First-principles data

According to optB88-vdW on rev-vdW-DF2 geometries, an ordered monolayer of the carboxylic acid C12H25NO2 (R-COOH → RCOO* + H*, R = 11-aminoundecyl, H* on a surface anion) on bare w-ZnO(10-10) (molecules packed at 2.98 per nm², 1 to a cell) (remark: not checked against measurements) has an energy change per molecule on reaction of the gas with the uncoated surface (negative if energy is released) of -3.73 eV.

At the DFT (PBEsol) level, an SnS-type monolayer of Ge2STe (Ge and S above, Ge and Te below) (uniform polarization reversal at fixed lattice) (remark: not checked against measurements; the gap closes away from the polar form, so it's sensitive to the k-mesh) shows a switching energy barrier of 104.84 meV per 4-atom cell.

At the DFT (r2SCAN) level, a Ga atom (with a share of the trapped electrons; neighbours O at 1.89, 1.94 and 2.01 Å; nearest metal Ga at 2.56 Å; 1.5 Å from the defect) at an O vacancy holding one H (charge -1; as H on metal; the missing O was bonded to 3 Ga and 1 Zn; nearest metals Ga at 1.5 Å, Ga at 1.8 Å, Zn at 2.2 Å, Ga at 2.4 Å and Zn at 3.4 Å) in non-crystalline In–Ga–Zn oxide with [In]:[Ga]:[Zn] = 1:4:1 (remark: a learned potential made the glass; it may ionize in a larger cell; metals trap two of the electrons, and in HSE06 such forms are almost never as stable as charge +1) shows a s-electron gain inside the atomic sphere vs. the same atom with no defect of 0.10.

According to r²SCAN molecular dynamics, one impact of a neutral 25 eV Ar atom on pristine monoclinic ZrO2(-111) (incident at 90° to the surface plane, undeflected path 0.79 Å from O and 1.61 Å from Zr, respectively 1.2 and 1.2 Å beneath the highest host atom, depth positive below that atom, target temperature 0 K) (remark: one trajectory, not a mean) has a potential energy change at 1.2 fs of -0.03 eV, a potential energy change at 7.1 fs of -0.04 eV, a potential energy change at 13 fs of 0.11 eV, a potential energy change at 18.9 fs of 1.32 eV, a potential energy change at 25 fs of 6.27 eV and a potential energy change at 31.7 fs of 12.02 eV.

At the r²SCAN+rVV10 level, the band of the O-H stretch of OH bonded to Hf (one mode per cell) at the reacting site before the step O-H* + HfCl4 → O-HfCl3* + HCl on amorphous HfO2 with 6.7 OH/nm² (1.2 nm² surface cell) (remark: not checked against measurements; one small patch, and a learned potential made the glass) shows an infrared intensity per cell for polarization perpendicular to the surface of 9.9 km/mol.

At the HSE06 on r²SCAN geometries level, an O atom (bonded to 1 In and 3 Zn at 1.90 to 2.35 Å) in non-crystalline In-Zn oxide of metal composition In:Zn = 1:2 (non-defective cell, melt-quench realization 5) (remark: such values missed their lab check; a learned potential made the glass) shows a C_Q(¹⁷O) of -1.23 MHz.

At the DD-PBE0 on r²SCAN geometries level, an excess Ru atom in non-crystalline WO3 (lowest-energy site per supercell, averaged over supercells) (remark: not checked against measurements; a learned potential made the glass; this method may prefer other sites) shows a transition level ε(+3/+2) measured from the VBM of 3.44 eV.

At the RPBE level, B diffusion along the coincidence interface of Rh(111) with O-terminated α-quartz SiO2(0001) (matched at 13:4 surface cells, rotated by 13.9°, SiO2 strained by -1.5% and -1.5%) (remark: the same calculation in r2SCAN missed its lab check; an idealized interface) shows an energy of substitutional B above the most favourable B configuration there of 0.00 eV.

At the LAK on r²SCAN geometries level, an O atom (bonded to 4 In; 3.61 Å from the defect) at interstitial H (charge +1; as a hydroxyl; nearest metals In at 2.6 Å, In at 2.7 Å, In at 2.8 Å, In at 2.9 Å and In at 3.1 Å) in non-crystalline In-Zn oxide of metal composition In:Zn = 5:1 (remark: such values missed their lab check; a learned potential made the glass) shows a C_Q(¹⁷O) of -2.08 MHz.

At the r²SCAN+rVV10 level, the ligand transfer F* + Ga(CH3)3 → CH3* + GaF(CH3)2, which hands CH3 to a top Hf atom (originally bonded to 6 F) on glassy HfF4 (1.39 nm² supercell) (remark: not checked against measurements; one site of one small amorphous model) shows an energy of the most stable bound state found, relative to the separated reactants of -1.13 eV and a ΔE_rxn from the most strongly bound state found to the separated products of 2.11 eV.

At the LAK on r²SCAN geometries level, an H atom (neighbours Ga at 1.69 Å (which has 3 O), Zn at 1.83 Å (4 O); nearest O at 2.60 and 2.81 Å) at an O vacancy holding one H (charge 0; as H on metal; the missing O was bonded to 1 Ga and 2 Zn; nearest metals Ga at 1.7 Å, Zn at 2.0 Å, Zn at 2.1 Å, Ga at 2.9 Å and Zn at 3.3 Å) in amorphous Ga-Zn oxide (Ga:Zn = 1:1) (remark: a learned potential made the glass; it may ionize in a larger cell; this form is never the stable one in HSE06) shows a s-projected atomic spin population (PAW sphere) of 0.028 electrons.

According to r²SCAN ΔSCF, an O atom (neighbours Ga at 1.83 Å (which has 4 O), Zn at 1.95 Å (4 O), In at 2.08 Å (6 O); 1.52 Å from the defect) at an O vacancy (charge +2; the missing O was bonded to 2 In and 1 Ga; nearest metals Ga at 2.2 Å, In at 2.3 Å, In at 2.4 Å, Zn at 3.0 Å and In at 3.0 Å) in non-crystalline In–Ga–Zn oxide with [In]:[Ga]:[Zn] = 4:1:1 (remark: not checked against measurements; a learned potential made the glass; includes a lasting rearrangement of the glass; without the cell's charged background, about 0.2 eV higher per unit of positive charge) has a ΔEB(O 1s) with respect to the pristine-film O average of 0.48 eV.

At the rev-vdW-DF2 level, the reaction Mo(N(CH3)2)4* → Mo(CH3NCH2)(N(CH3)2)3* + H* on Si-terminated tetragonal MoSi2(112) (remark: this method puts whole depositions too far uphill) shows a surface reaction energy ΔE, each adsorbate in its own cell of -0.29 eV.

According to harmonic transition-state theory on rev-vdW-DF2, the reaction Ni(CO)4* → Ni(CO)3* + CO* on Si-terminated NiSi2(111) precovered with 5.2 CO per nm² (1.15 nm² cell) (remark: this method missed its lab check on clean surfaces' barriers; the surface itself rearranges; any barrier to entering the layer is left out; may be too fast, as any rise to the separated fragments isn't counted) has a log10 of the probability of reaction per impinging gas molecule at 300 °C, provided the layer does not block it of -4.7.

At the r²SCAN+rVV10 level, AlN, layered hexagonal, buckling suppressed by constraint, cation-site dopants Mg (6.25%) and Mo (2.08%) (zero external stress, random alloy modelled by one Al44Mg3MoN48 SQS) (remark: not checked against measurements) shows a ΔE vs. wurtzite (B4) of 170.7 meV per formula unit.

According to r²SCAN+rVV10, tetragonal (P42/nmc) HfO2 with N on 3.12% of the anion sites and compensating vacancies on 1.56% of the O sites (clamped to the polar phase's (001) plane at 0% biaxial strain, in its own lowest orientation, Hf32O61N2 cell) (remark: not checked against measurements; the tetragonal cell is distorted, and is tetragonal only on average) has a calculated band-gap energy (counting any defect levels) of 4.03 eV.

At the TASK on r²SCAN+rVV10 geometries level, 2H-MoSe2 (P63/mmc) with Br on 2.08% of the Se sites (6.7×10²⁰ cm⁻³) (bulk layered crystal, periodic array of neutral dopants, at the undoped r2SCAN+rVV10 lattice, no spin-orbit coupling) (remark: not checked against measurements; its carriers are neither clearly free nor bound) shows a valence-band shift ΔEv relative to the undoped crystal, aligned at the host cores of -0.020 eV, a retained spectral weight at the valence band maximum (VBM) of 99 %, a Br-projected weight of the valence-band edge of 0.2 % and a minority-spin VBM minus majority-spin VBM of 0.036 eV.

At the hybrid DFT (HSE06) level, Ba incorporated on the Mo sublattice (Ba_Mo) in 3R-moly disulfide (Δμi = 0 for all elements, relative to the elemental phases) (remark: a hybrid suits this metal reservoir poorly; not checked against measurements) shows a formation energy ΔEf with the Fermi level at the center of the bandgap of 5.92 eV, a favored charge state for the Fermi level at the gap center of -1 e, a defect formation energy at the valence band maximum (q = 0) of 6.30 eV, a defect formation energy at the valence band maximum (q = -1) of 6.57 eV and a defect formation energy at the valence band maximum (q = -2) of 7.48 eV.

At the ωB97X-D3(BJ) level, the reactant complex of the gas-phase ligand exchange Pt(CH3)3Cp + AlCl3 → Pt(CH3)2CpCl + Al(CH3)Cl2 (multiplicity = 1) shows an Al–C distance (bond formed in the reaction) of 4.21 Å and a MBO of the Al–C bond that forms in the reaction of 0.00.

According to r²SCAN+rVV10, an unsupported (110) slab of rutile SnO2 (space group P42/mnm) containing 6 cation layers (2×1 cell, bare, doped with 2 N for O and 1 O vacancy per 43 Å² cell, dopants in the middle layers) (remark: not checked against measurements) has a mean change on doping in the bond vectors of cation layer 1, counted from the surface, mean of both faces of 0.03 Å, a mean change on doping in the bond vectors of cation layer 2, counted from the surface, mean of both faces of 0.04 Å and a mean change on doping in the bond vectors of cation layer 3, counted from the surface, mean of both faces of 0.26 Å.

At the r²SCAN+rVV10 level, wurtzite AlN with Y on 8.33% of the cation sites ((0001) film at -1% biaxial strain, one quasi-random Al44Y4N48 cell, lowest unconstrained path found for polarization reversal in 48 formula units) (remark: not checked against measurements) shows an energy barrier to polarisation reversal, ΔEb of 73.8 meV per formula unit.

According to HSE06 on r²SCAN geometries, an O atom (bonded to 4 In; 3.82 Å from the defect) at interstitial H (charge +1; as a hydroxyl; nearest metals Zn at 2.4 Å, In at 2.6 Å, In at 2.7 Å, In at 2.7 Å and Zn at 3.0 Å) in non-crystalline In-Zn oxide of metal composition In:Zn = 2:1 (remark: such values missed their lab check; a learned potential made the glass; includes a lasting rearrangement of the glass; the sign means little, as η is near 1) has a C_Q(¹⁷O) of 1.64 MHz.

At the DFT (PBEsol) level, polar orthorhombic (Pca21) ZrO2 with In on 6.25% of the cation sites and compensating vacancies on 1.56% of the O sites ((001) film at 0% biaxial strain, one quasi-random Zr30In2O63 cell, uniform polarization reversal through the tetragonal structure) (remark: the same calculation in r2SCAN+rVV10 missed its lab check; real films switch at far lower fields) shows an intrinsic switching field from the maximum slope of the energy path, forward of 8.1 MV/cm and an intrinsic Ec from the steepest slope of the path (backward) of 8.9 MV/cm.

According to harmonic transition-state theory on r²SCAN+rVV10//rev-vdW-DF2, *Al(CH3)3 decomposition to *Al(CH3)2 + *CH3 over the Al-terminated (100) facet of RuAl already covered by 5.6 Cl adatoms per nm² (supercell area of 1.07 nm²) (remark: the same calculation in rev-vdW-DF2 missed its lab check on clean surfaces' barriers; the search may have missed a lower arrangement of the layer) has a lg(k_fwd/s⁻¹) at 200 °C of 7.1, a lg(k_fwd/s⁻¹) at 300 °C of 8.4, a lg(k_fwd/s⁻¹) at 400 °C of 9.3, a log10(k_rev/s⁻¹) at 300 °C, per site at unit coverages of 6.7 and a log10 of the probability of reaction per impinging gas molecule at 300 °C, provided the layer does not block it of 0.0.

According to r²SCAN molecular dynamics, one impact of a neutral 50 eV Ar atom on bare TiN(100) (incident at 30° from the normal, on a line that passes 0.06 Å from N at the top and 1.98 Å from Ti 0.2 Å below the top, slab at 0 K, depths below the host's highest atom, negative above it) (remark: one trajectory, not a mean) has a slab kinetic energy at 0.8 fs of 0.00 eV, a slab kinetic energy at 5 fs of 0.00 eV, a slab kinetic energy at 9.2 fs of 0.00 eV, a slab kinetic energy at 13.4 fs of 0.00 eV, a slab kinetic energy at 17.6 fs of 0.08 eV and a slab kinetic energy at 22.1 fs of 1.66 eV.

At the RPBE on rescaled r²SCAN geometries level, a free-standing 0.78 nm diameter [100] nanowire of CoSi (P213) (20 atoms per repeat, as Co10Si10, 300 K, current along the wire) (remark: not checked against measurements; functionals differ widely on its moments) shows a ballistic Landauer conductance at μ − EF = -0.1 eV of 1.49 G₀ and a ballistic Landauer conductance at μ − EF = +0.2 eV of 2.73 G₀.

According to rev-vdW-DF2, the band of the bend of GeH bonded to Ge and two Si (2 modes per cell) at the reacting site after the step SiH2* → SiH* + H* (bridging neighbouring atoms of two dimers in one row (Ge and Ge)) on otherwise clean Si(001)-2×1, with its top layer of Ge (2.4 nm² surface cell) (remark: the product may have lower forms) has a mean harmonic wavenumber weighted by IR intensity of 541 1/cm.

According to DFT (r2SCAN), an O atom (bonded to 2 Ga and 2 Zn; 3.40 Å from the defect) at interstitial H (charge +1; as a hydroxyl; nearest metals Ga at 2.5 Å, Zn at 2.6 Å, Zn at 2.7 Å, Ga at 2.8 Å and Zn at 3.0 Å) in non-crystalline Ga-Zn oxide of metal composition Ga:Zn = 1:2 (remark: such values missed their lab check; a learned potential made the glass; includes a lasting rearrangement of the glass) has a C_Q(¹⁷O) of 3.15 MHz and a quadrupole asymmetry parameter η of 0.72.

At the hybrid DFT (HSE06) level, C on O's site with added H near the interface of amorphous HfO2 on amorphous In3GaZn2O8 (0.5 Å into the amorphous In3GaZn2O8 from interface 1) (remark: one site in one model) shows a total spin moment in charge state +1 of 0.00 μ_B.

According to HISS, oxygen vacancy near the a-HfO2/a-SiO2 interface (model 2) (depth in a-HfO2 = 1.0 Å, relative to interface 1) (remark: one site in one model; a lower structure may be missing; the same calculation in HSE06 missed its lab check) has a +2/+1 trap level above the valence band edge of amorphous HfO2 of 4.37 eV.

According to r²SCAN molecular dynamics, one impact of a neutral 25 eV Ne atom on α-quartz SiO2(0001), bare and closed by Si–O–Si bridges (incident along the normal, aimed at a point 0.1 Å from the highest Si atom, on a line that passes 1.57 Å from O at the top and 1.51 Å from O 0.1 Å below the top, slab at 0 K, depths below the host's highest atom, negative above it) (remark: one trajectory, not a mean) has a distance from the impinging particle to its closest neighbor after 36.2 fs of simulation time of 2.67 Å and a distance from the impinging particle to its closest neighbor after 44.9 fs of simulation time of 3.33 Å.

According to DFT (r2SCAN), B on Si's site near the interface of SiO2 on Si0.75Ge0.25(001) strained to Si (3.5 Å deep in Si0.75Ge0.25, measured from interface 1) (remark: one site in one model; shallow levels aren't counted) has a stable charge state across the Si0.75Ge0.25 band gap of -1 e.